First-principles data

Within r2SCAN+U+rVV10, triclinic CuTc2O8 (P-1, No. 2) is found to have a net spin moment of 0.0 μB/atom.

Within r2SCAN+rVV10, rhombohedral K27NaLi4Si32 (R3, No. 146) is found to have a net spin moment of 0.0 μB/atom.

Within HSE06, wurtzite beryllium telluride (P63mc, No. 186) is found to have a net spin moment of 0.0 μB/atom.

Within r²SCAN, monoclinic ordered CuGaTe0.5S1.5 (C2, No. 5) is found to have a net spin moment of 0.0 μB/atom.

Within r²SCAN, orthorhombic LaVO4 (lanthanum vanadate) (Cmce, No. 64) is found to have a net spin moment of 0.0 μB/atom.

Within r2SCAN+U, Co2O3 (I41/amd) is found to have a net spin moment of 0.0 μB/atom.

monoclinic LiSrLa3ZnSb2O12 (P21, No. 4) was studied in r²SCAN, where its net spin moment equals 0.0 μB/atom.

Within r2SCAN+rVV10, monoclinic MoRe16OsAs42 (Cm, No. 8) is found to have a net spin moment of 0.0 μB/atom.